DFT results

With r2SCAN+rVV10, we obtain for Ti3InN(111) on a Nb3B2(100) substrate a work of separation of 4.24 J/m², a shortest distance across of 2.19 Å and a contact potential of 0.0300 eV.

Calculations on Sr2Si(100) on a K2PtCl4(001) substrate with r2SCAN+rVV10 yield a work of separation of 0.856 J/m², a shortest distance across of 2.77 Å and an interface dipole of 0.676 eV.

Calculations on Zr3GeO8(001) on a NiSi3P4(102) substrate with r2SCAN+rVV10 yield a work of separation of 0.890 J/m², a shortest distance across of 1.63 Å and an interface dipole of -1.06 eV.

Calculations on AlSb(111)B on a BaAl2O4(0001) substrate with r2SCAN+rVV10 yield a work of separation of 1.70 J/m², a shortest distance across of 1.84 Å and an interface dipole of 1.30 eV.

Calculations on PdGa(110) on a Cu(110) substrate, lattice match 3 with r2SCAN+rVV10 yield a work of separation of 3.08 J/m², a shortest distance across of 2.38 Å and a contact potential of 0.254 eV.

With r2SCAN+rVV10, we obtain for Au(111) on a XeIF7(001) substrate, lattice match 2 (remark: this method failed a lab check: work of separation) a work of separation of 0.134 J/m².

With r2SCAN+rVV10, we obtain for the Co(0001)/LaAlO3(10−10) interface (remark: this method failed a lab check: a work of adhesion's change between two substrates) a work of separation of 1.21 J/m², a work of adhesion (at most twice the metal's surface energy) of 1.21 J/m² and a contact angle of 122 degrees.

Calculations on RbAu(100) on a Te(10-10) substrate with r2SCAN+rVV10 yield a work of separation of 0.676 J/m², a shortest distance across of 2.57 Å and an interface dipole of -0.603 eV.